First-principles data

Compound; Space group; Functional; Volume per atom [Å3/atom]
Li2PbZn3Cl12; P2/m; rev-vdW-DF2; 24.0